DFT results

According to r2SCAN, La3HgN (space group Pm-3m, no. 221) has a density of 7.89 g/cm³, an energy above competing phases of -67 meV/atom, a cohesive energy of 4.32 eV/atom and a states at Fermi level of 0.76 per eV per atom.
At the r2SCAN level, U2OsSi (space group I4/mmm, no. 139) shows a density of 16.47 g/cm³, an energy above competing phases of 187 meV/atom, a cohesive energy of 6.17 eV/atom and a states at Fermi level of 1.19 per eV per atom.
At the r2SCAN level, AuRhO2 (space group R-3m) shows a density of 10.85 g/cm³, an energy above competing phases of 57 meV/atom and a cohesive energy of 4.30 eV/atom.
At the LAK level, Rb2Zn3SiP4 (space group C222, no. 21) shows a density of 3.73 g/cm³ and an energy above competing phases of 35 meV/atom.
At the r2SCAN+rVV10 level, SbBO3 (space group R3m, no. 160) shows a density of 4.77 g/cm³ and a cohesive energy of 5.44 eV/atom.
At the r2SCAN level, KTlU2O6 (space group Fm-3m) shows a density of 8.42 g/cm³, an energy above competing phases of 0 meV/atom and a cohesive energy of 6.08 eV/atom.
According to r2SCAN, GdZnGa (space group P63mc) has a density of 7.93 g/cm³, an energy above competing phases of -55 meV/atom, a cohesive energy of 3.41 eV/atom and a states at Fermi level of 0.10 per eV per atom.
At the r2SCAN+rVV10 level, CuCrO(AsO4) (space group C2/c, no. 15) shows a density of 4.89 g/cm³ and a cohesive energy of 4.69 eV/atom.
At the r2SCAN level, Co2FeSe4 (space group C2/m, no. 12) shows a density of 6.66 g/cm³, an energy above competing phases of 56 meV/atom, a cohesive energy of 3.76 eV/atom and a states at Fermi level of 0.18 per eV per atom.
According to PBE, Cs5AgBi2 (space group P63/mmc) (no spin) has a density of 4.51 g/cm³, a cohesive energy of 1.74 eV/atom and a states at Fermi level of 0.03 per eV per atom.
According to PBE, YO (space group R-3m, no. 166) has a density of 4.44 g/cm³, an energy above competing phases of 112 meV/atom, a cohesive energy of 6.52 eV/atom and a states at Fermi level of 0.34 per eV per atom.
At the PBE level, Ta2VCAs (space group Cmcm) shows a density of 11.83 g/cm³, an energy above competing phases of 41 meV/atom, a cohesive energy of 7.04 eV/atom and a states at Fermi level of 0.60 per eV per atom.
At the r2SCAN level, ZnSiO3 (space group Cc) (no spin) shows a density of 3.53 g/cm³ and a cohesive energy of 5.32 eV/atom. In experiments on ZnSiO3 (ilmenite, R-3), the density is 5.253 g/cm³ (X-ray density, powder X-ray diffraction).
According to r2SCAN+rVV10, Cs2KYBr6 (space group P21/c, no. 14) has a density of 3.91 g/cm³, an energy above competing phases of 14 meV/atom and a cohesive energy of 3.69 eV/atom.
According to r2SCAN+rVV10, Li3AcI6 (space group C2, no. 5) has a density of 4.72 g/cm³, an energy above competing phases of 54 meV/atom and a cohesive energy of 3.25 eV/atom.
At the r2SCAN level, Ta2CoB5 (space group Cmcm, no. 63) shows a density of 11.21 g/cm³, an energy above competing phases of 47 meV/atom, a cohesive energy of 7.04 eV/atom and a states at Fermi level of 0.24 per eV per atom.